Calculated properties

Formula  Case  Theory  Remark  Result
hexagonal gallium nitride  nearest-neighbor Mn_Ga–Be_i pair, charge +2, Cs symmetry, local vibrational mode: the highest of 7  RPBE at r2SCAN's lattice  -  harmonic vibrational frequency 862 1/cm
Ir(111) surface with a (2×2) overlayer of O in fcc hollows at 0.25 ML coverage  band of the Ir-H stretch of IrH bonded to 9 Ir (one mode per cell) at the reacting site after the step Pt(MeCp)Me3 → C9H15Pt* + H* (Pt(MeCp)Me3 dissociates at a C-H bond of the ring's methyl), computational cell 1.0 nm² in area  r2SCAN+rVV10  such values missed their lab check in r2SCAN+rVV10; the product may have lower forms  harmonic frequency 2188 1/cm; anharmonic frequency (Morse estimate) 2104 1/cm; harmonic frequency with H replaced by D 1551 1/cm
bare InAs(110)  band of the antisymmetric Si-C stretch of CH3 bonded to Si (mixed with the rock of CH3 bonded to Si; one mode per cell) at the reacting site after the step SiMe3(NMe2) → SiMe3* + NMe2*, 1.6 nm² cell  r2SCAN+rVV10  the product may have lower forms  harmonic frequency 690 1/cm; harmonic frequency with H replaced by D 545 1/cm
hydroxylated α-cristobalite SiO2(101) (single silanols, 4.9 OH/nm²)  band of the O-H stretch of hydrogen-bonded OH bonded to Si (the higher in wavenumber of 2 such; one mode per cell) at the reacting site before the step Sn-O-H* + HfCl4 → Sn-O-HfCl3* + HCl (earlier: SnCl4 binds at O-H and loses Cl as HCl, then H2O replaces the grafted group's Cl with OH, releasing HCl (three times)), computational cell 1.6 nm² in area  rev-vdW-DF2  such values missed their lab check in r2SCAN+rVV10  harmonic frequency 3297 1/cm